Calculated properties

formula & symmetry & case & theory & remark & result \\
\hline
N penetration into Ti$_5$Si$_3$(0001) (Si/Ti termination) & - & 10.4 nitrogen adatoms per square nanometer (5 per cell), all left on the surface but the most weakly bound, which moves from its best surface site to its best buried site no deeper than 2.15 Å & rev-vdW-DF2 & not checked against measurements; metastable, as a structure with one of the layer's atoms under the surface lies lower; the highest saddle may be that of a move along the surface; not the effective barrier, as the route passes a lower minimum that would trap the atom & saddle-point energy relative to the initial site, ZPE not included 0.03 eV \\
amorphous In-Ga oxide (In:Ga = 2:1) & - & Ga atom (bonded to 5 O; 3.91 Å from the defect) at an O vacancy (charge +2; the missing O was bonded to 3 In and 1 Ga; nearest metals Ga at 1.8 Å, In at 2.1 Å, In at 2.1 Å, In at 2.6 Å and Ga at 3.8 Å) & r2SCAN & not checked against measurements; a learned potential made the glass; includes a lasting rearrangement of the glass; without the cell's charged background, about 0.2 eV higher per unit of positive charge; with the core hole its sign may differ & Ga 1s binding energy shift in the initial-state approximation, relative to the Ga mean in the pristine film 0.03 eV; initial-state Ga 1s core-level shift (CLS) from the same atom's binding energy in the pristine structure 0.03 eV \\
gas-phase dissociative electron attachment e⁻ + GeEt2Cl2 → GeEt2Cl + Cl⁻ & - & - & CCSD(T)//ωB97X-D3(BJ) & not checked against measurements & 0 K thermochemical limit for the reaction 0.80 eV \\
polar orthorhombic (Pca21) HfO2 with Ti on 12.5% of the cation sites & - & clamped to the polar phase's (001) plane at 0% biaxial strain, in its own lowest orientation, one quasi-random Hf28Ti4O64 cell & LDA & not checked against measurements & total energy difference with respect to the Pca2_1 ferroelectric film 0.0 meV per formula unit \\
monoclinic gallium oxide & - & C-Ti pair (C$_{\mathrm{O}}$–Ti$_{\mathrm{Ga}}$), charge 0, spin 1/2, on the Ga site with 6 O at a mean 2.00 Å and the O site with 3 Ga at a mean 1.87 Å, about Cs symmetry, nucleus: Ti with 1 C at 1.91 Å and 5 O at 1.92 to 2.15 Å, part of the defect, 1.91 Å from the atom with the most spin & PBEsol on HSE06 geometries & this charge is never the stable one & Voronoi spin population of the atom 0.143 electrons \\
a-GeS$_2$ & - & one H2O molecule, min.-energy site, 1 cell, d(center–nearest atom) = 2.44 Å in pristine glass, min. contact d(O···Ge) = 1.91 Å & rev-vdW-DF2 on r2SCAN+rVV10 geometries & not checked against measurements; a learned potential made the glass; bonds of the glass change & dissolution energy (referenced to the free gas, negative if favorable) -0.47 eV \\
Ru(0001) with hcp-site O at one-quarter-monolayer coverage in a (2×2) arrangement & - & gain peak (mostly the C-H stretch of CH3 bonded to C) in the infrared difference spectrum (after less before, reacting groups only, field normal to the surface, 20 cm-1 line width) of the step ZnEt2 → ZnEt* + Et*, cell covering 1.0 square nanometres & r2SCAN+rVV10 & not checked against measurements; the product may have lower forms & increase in I$_{IR}$ per cell, reported as one line of the same peak amplitude 11 km/mol \\
GaN(0001), with NH2 on three in four of the top Ga atoms and NH3 on the rest, after adsorbing 7.6 HF per nm² & - & 1.05 nm² cell & HSE06//r2SCAN+rVV10 & the polar slab has an unscreened field & highest occupied energy level in the top half of the slab with respect to vacuum -6.37 eV; lowest empty level of the top half of the slab, measured from vacuum -2.22 eV \\
gas-phase EI fragmentation pathway Cr(C$_2$H$_4$)(CO)$_4$ + e⁻ → [Cr(C$_2$H$_4$)(CO)$_3$]⁺ + CO + 2e⁻ & - & - & r2SCAN-D4//ωB97X-D3(BJ) & not checked against measurements; a ground state's spin is unsure & 0 K thermochemical limit for the reaction 9.10 eV \\
amorphous In-Ga-Zn oxide (In:Ga:Zn = 2:3:1) & - & 8 non-hydroxyl O atoms (those within 4 Å of the defect) at interstitial H (charge -1; as a hydroxyl; nearest metals Ga at 2.3 Å, In at 2.8 Å, In at 2.8 Å, In at 2.9 Å and Ga at 2.9 Å) & r2SCAN & not checked against measurements; a learned potential made the glass; metals trap two of the electrons, and in HSE06 such forms are almost never as stable as charge +1; includes a lasting rearrangement of the glass; without the cell's charged background, about 0.2 eV higher per unit of positive charge & average initial-state O 1s core-level binding energy shift relative to the same atoms in the defect-free structure 0.05 eV \\
vacancy-compensated Ag-doped Pca2₁ HfO$_2$, Ag on 6.25% of cation sites and vacancies on 4.69% of O sites & - & zero pressure, single Hf$_{30}$Ag$_2$O$_{61}$ SQS realization, uniform (no nucleation or domain walls) switching through the tetragonal phase & r2SCAN+rVV10 & not checked against measurements; the tetragonal structure is no minimum here, so the path may pass by others & polarization switching barrier 30.5 meV per formula unit; ΔE between final and initial polarization states, E$_{final}$ − E$_{initial}$, with dopants kept on their original sites 14.0 meV per formula unit; c-axis spontaneous polarization, half the polarization change on switching 39.8 μC cm⁻² \\
O interstitial near the amorphous Al$_2$O$_3$/amorphous InGaZnO$_4$ interface & - & 4.1 Å into the amorphous InGaZnO4 from interface 2, bonded to 1 Ga + 1 O + 1 Zn at charge 0, bonded to 1 Al + 2 In + 1 Zn at charge -2 & HSE06 & one site in one model; its depth differs with its charge & net spin moment of the cell at charge -2 0.00 μ_B; shortest bond distance from the O atom, to a neighbouring Al, charge state -2 1.901 Å; atomic charge of O in the intrinsic atomic orbital basis, charge state -2 -0.98 e \\
gaseous GeCl3(Me-amd) & - & name: trichloro(N,N'-dimethylacetamidinato)germane & G0W0@ωB97X-D3(BJ)//ωB97X-D3(BJ) & - & electron binding energy of occupied level 13, numbered downward from the highest with degenerate levels taken together 14.6 eV; electron binding energy of occupied level 14, numbered downward from the highest with degenerate levels taken together 15.0 eV; electron binding energy of occupied level 15, numbered downward from the highest with degenerate levels taken together 15.3 eV; electron binding energy of occupied level 16, numbered downward from the highest with degenerate levels taken together 16.4 eV; electron binding energy of occupied level 17, numbered downward from the highest with degenerate levels taken together 17.3 eV; electron binding energy of occupied level 18, numbered downward from the highest with degenerate levels taken together 17.6 eV \\
reaction Zr(N(CH3)2)3(Cp)* → Zr(CH3NCH2)(N(CH3)2)2(Cp)* + H* on Si-terminated ZrSi2(021) (axes c < a < b) & - & - & harmonic transition-state theory on optB88-vdW//rev-vdW-DF2 & the same calculation in rev-vdW-DF2 missed its lab check on barriers; no saddle was found on the path & log10 k$_{fwd}$ (s⁻¹) at 200 °C 5.3; log10 k$_{fwd}$ (s⁻¹) at 300 °C 6.8; log10 k$_{fwd}$ (s⁻¹) at 400 °C 7.9; lg(k$_{rev}$/s⁻¹) at 300 °C, site-normalised, unit coverages 0.6; log10 of the reaction probability per gas-surface collision at 300 °C -1.5 \\
amorphous In-Ga-Zn-O (In:Ga:Zn = 1:3:6) & - & O atom (bonded to 1 In and 3 Zn at 1.95 to 2.09 Å), pristine, quenched model 6 & HSE06 on r2SCAN geometries & such values missed their lab check; a learned potential made the glass & ¹⁷O C_Q -3.02 MHz \\
substrate-free Hf$_{0.5}$Zr$_{0.5}$O$_2$ film with a thickness of 10 cation layers, cut parallel to the (111) plane of the polar Pca21 crystal & - & P ∥ c, alternating Hf/Zr planes, 4 H$_2$O(ads) per face and 1 H⁺ moved (P+ face → P− face) per 45 Å² & r2SCAN+rVV10 & not checked against measurements & polar displacement at the film centre normalised to bulk, projected on the bulk polarisation direction 104 %; magnitude of the in-plane relative cation–anion displacement in the middle of the slab 0.244 Å; mid-slab polar offset of cations from anions in the direction of the positive surface 0.177 Å \\
hydroxylated monoclinic ZrO$_2$(-111) (bridging OH density 4.5 nm⁻²) & - & band of the Hf-O stretch of O bonded to Hf and three Zr (mixed with the Zr-O stretch of O bonded to Hf and three Zr; Hf-O stretch of OH bonded to Hf and two Zr; one mode per cell) at the reacting site after the step O-HfCl3* + H2O → O-HfCl2(OH)* + HCl (earlier: HfCl4 binds at O-H and loses Cl as HCl), cell covering 1.3 square nanometres & rev-vdW-DF2 & such values missed their lab check in r2SCAN+rVV10; the product may have lower forms; less sure, as it couples to atoms that were held & ω$_{harm}$ 484 cm-1 \\
the aqueous half-reaction [NiCl(H2O)5]²⁺ + e⁻ ⇌ [NiCl(H2O)5]⁺ & - & - & PBE0-D3(BJ)/SMD//B3LYP-D4 with no outer waters and a literature proton hydration energy & the same calculation in ωB97M-V/SMD missed its lab check; the method's mean absolute error on like measurements is 0.38 V; spin-contaminated & E°_red (vs. SHE) 3.05 V \\
bare TiN(100) & - & band of the symmetric Si-C stretch of CH3 bonded to Si (one mode per cell) at the reacting site after the step SiMe3Cl → SiMe3* + Cl*, 1.2 nm² cell & rev-vdW-DF2 & the product may have lower forms & mean bond length ⟨r⟩ of the stretching bonds 1.894 Å \\
an extra Hf atom in amorphous Hf41Si11N48 & - & relaxed from the largest voids, mean over sites & r2SCAN & a learned potential made the glass & Q$_B$(Hf) at the TS of the lowest-E$_a$ hop 1.68 e; V$_B$(Hf) at the TS of the lowest-E$_a$ hop 14.4 Å³; atomic magnetic moment of Hf at the saddle of the minimum-barrier hop 0 μ_B; nearest-neighbour distance of Hf at the saddle point of the lowest-barrier hop 2.08 Å \\
InGaZnO$_4$:Ce (R3m, 11.1% substitution on the In site, [Ce] = 1.4×10²¹ cm⁻³) & - & Ga and Zn ordered into separate layers, periodic impurities in the neutral charge state, lattice vectors from r2SCAN before doping, SOC off & LAK on r2SCAN geometries & not checked against measurements; dopant states pin the Fermi level, so the carrier count is an estimate & change in VBM energy due to doping, with the host atom cores as reference 0.004 eV; remaining spectral weight at the top of the valence band 98 %; VBM weight on Ce 0.1 %; VBM spin splitting (minority − majority) 0.001 eV; shift of the conduction band minimum on doping, referenced to the host atomic cores 0.161 eV; retained spectral weight at the conduction band minimum (CBM) 94 % \\
α-alumina & - & N-vacancy pair (N$_{\mathrm{O}}$–v$_{\mathrm{O}}$), charge state +3, C2 symmetry & HSE06 at r2SCAN's lattice & - & bond length r(N–O) in the defect centre 1.519 Å \\
Al-Hf compound Al$_3$Hf & I4/mmm & isolated [100] nanowire with a diameter of 0.81 nm, made, D0_22, 12-atom repeat unit (Al$_9$Hf$_3$) & PBEsol on rescaled r2SCAN geometries & not checked against measurements & excess energy with respect to bulk at 0 K 1.132 eV per atom; surface excess energy based on nominal area at 0 K 2.18 J/m^2 \\
wurtzite-phase Al$_{0.67}$Sc$_{0.33}$N (0001) layer between two grounded Ti-terminated TiN (111) contacts & - & 8 cation planes thick, ordered alloy with zigzag chains of the rarer cation, rock-salt TiN strained to fit the film, single domain, with Al in place of the metal of the electrode's first plane at its top interface, polarized away from the top interface & PBEsol on r2SCAN+rVV10 geometries & not checked against measurements; the electrode is strained by up to 5.6%; an interface reacted & shift of the electron Schottky barrier at the upper interface relative to the unmodified interface -0.20 eV \\
hafnium oxide (HfO$_2$) & Pca2$_1$ & Y-Y pair (Y$_{\mathrm{Hf}}$–Y$_{\mathrm{Hf}}$), charge -1, spin 1/2, about C1 symmetry, nucleus: O with 3 Hf at 2.05 to 2.28 Å, 2.37 Å from the atom with the most spin & r2SCAN on HSE06 geometries & this charge is never the stable one; the electron may be partly the host's own; in a test radical the isotropic part was over 25% off the all-electron value & isotropic hyperfine interaction with the oxygen-17 nucleus -46.8 MHz; anisotropic part b of the ¹⁷O hyperfine interaction (A∥ = a$_{iso}$ + 2b) -43.8 MHz \\
ordered Ga$_{0.25}$Al$_{0.75}$P & P-43m & interstitial Si, ordered phase of the alloy & DD-RSH-CAM & a lower state may be missing; the guest may have taken a host atom's site; this method missed its lab check & transition level (4+/2+) above E$_v$ 0.74 eV; transition level (4+/2+) below E$_c$ 1.72 eV \\
amorphous In-Ga-Zn-O (In:Ga:Zn = 1:1:2) & - & Zn atom (neighbours O at 1.98, 1.99 and 2.00 Å; H at 1.60 Å; nearest metal Zn at 2.77 Å; 1.6 Å from the defect) at an O vacancy holding two H (charge 0; as two H on metals; the missing O was bonded to 1 Ga and 2 Zn; nearest metals Ga at 1.9 Å, Zn at 1.9 Å, Zn at 2.1 Å, Zn at 3.1 Å and Ga at 3.3 Å) & r2SCAN & not checked against measurements; a learned potential made the glass; with the core hole its sign may differ & Zn 1s binding energy shift in the initial-state approximation, relative to the Zn mean in the pristine film 0.44 eV; initial-state Zn 1s core-level shift (CLS) from the same atom's binding energy in the pristine structure 0.40 eV \\
bare NiSi(010), in the setting Pnma, whose b is the shortest axis & - & Cl atom (bonded to Ta; Cl-Ta 2.35 Å) of intact adsorbed TaCl5, coverage 0.89 per nm² & r2SCAN ΔSCF on r2SCAN+rVV10 geometries & not checked against measurements; the thin slab distorts; the surface is metastable, as it has a lower form; at best metastable, as a reacted form is lower; a charge-transfer final state, so the main line may lie higher & ΔE$_B$(Cl 2p3/2) + Φ(adsorbate-free surface), relative to the average over 5 Cl bonded to Ta in gaseous TaCl$_5$ -3.15 eV; final-state (screening) part of the Cl 2p3/2 shift (relative to Cl bonded to Ta in gaseous TaCl5, a mean over 5 such atoms, after adding the adsorbate-free surface's work function) -2.10 eV \\
2H-MoSe2 (P63/mmc) with Br on 2.08% of the Se sites (6.7×10²⁰ cm⁻³) & - & bulk layered crystal, periodic array of neutral dopants, at the undoped r2SCAN+rVV10 lattice & r2SCAN+rVV10 & not checked against measurements; rough, as the carriers share unlike valleys & mean stress-free linear lattice strain -0.035 %; Δc/c upon cell relaxation -0.077 %; eigenstrain perpendicular to the c axis -0.013 %; dopant lattice expansion coefficient β = (Δa/a)/N -0.52 Å³; computed band gap change due to dopant-induced lattice strain alone -0.004 eV \\
amorphous In-Ga oxide (In:Ga = 1:5) & - & H atom (of a hydroxyl; nearest O at 0.997 and 1.76 Å; its O has Ga at 1.93 Å (which has 4 O), Ga at 2.03 Å (5 O), In at 2.46 Å (6 O)) at interstitial H (charge +1; as a hydroxyl; nearest metals Ga at 2.5 Å, In at 2.6 Å, Ga at 2.6 Å, Ga at 2.7 Å and In at 2.8 Å) & r2SCAN & such values missed their lab check, which had only other elements; a learned potential made the glass & C_Q(²H) 0.200 MHz; η$_Q$ 0.10 \\
Se-substituted 3C-SiC (F-43m) at a doping level of 1.5×10²¹ atoms/cm³ (3.12% of C lattice positions) & - & without spin-orbit coupling, periodic arrangement of neutral dopant atoms, undoped bulk r2SCAN cell dimensions & r2SCAN & not checked against measurements & electron–dopant coupling strength (RMS matrix element × cell volume, Δk = 1.44 Å⁻¹, 0.00 eV from the CB edge) 150 eV Å³ \\
ZB indium phosphide & - & N-vacancy pair (N$_{\mathrm{P}}$–v$_{\mathrm{P}}$), charge 0, spin 1/2, about C1 symmetry, nucleus: In with 1 N at 2.23 Å and 3 P at 2.58 to 2.59 Å, 3.72 Å from the atom with the most spin & PBEsol on HSE06 geometries & this charge is never the stable one & Voronoi spin population of the atom 0.021 electrons \\